Computed values

## TiO2, (001) film, about 9 Å thick, with Se for the outermost O
PBEsol results
E_vac − E_CBM: 5.02 eV

## C (carbon), point defect Si_C in a sheet, 1 in 32
PBEsol results
remark: doubtful
E_vac − E_CBM: 4.39 eV

## Bi2Pb2Te5(010) (Cm, no. 8), 12.7 Å film
PBEsol results
E_vac − E_CBM: 3.98 eV

## ordered InP0.5As0.5(11-20) (R3m, no. 160), 6.4 Å film
LDA results
E_vac − E_CBM: 4.63 eV

## Sn3MgO4 (Cm, no. 8), sheet, 1 layer
PBE+D3 results
remark: doubtful
E_vac − E_CBM: 3.03 eV

## orthorhombic calcium chloride(010) (Pnnm, no. 58), 16.0 Å film
r2SCAN results
E_vac − E_CBM: 2.27 eV

## ZrSSe (P-3m1, no. 164), sheet, 1 layer
PBE0@PBE results
E_vac − E_CBM: 4.38 eV

## ordered Si0.25Ge0.75(010) (Imm2, no. 44), 6.5 Å film, hydrogen-capped
PBEsol results
E_vac − E_CBM: 3.72 eV

## CdPbSe2(100) (Pmn21, no. 31), 4.0 Å film
HSE06@PBE results
E_vac − E_CBM: 3.92 eV

## ordered CdS0.6Se0.4(11-20) (R3m, no. 160), 8.5 Å film
MS2 results
E_vac − E_CBM: 4.26 eV

## ordered MgS0.5Se0.5(11-20) (R3m, no. 160), 4.1 Å film
PBE results
E_vac − E_CBM: 3.24 eV

## θ-Al2O3 (C2/m), (110) surface, 8.6 Å film
PBE results
E_vac − E_CBM: 3.24 eV
measured: Al2O3 (phase not stated): electron affinity 1.92 eV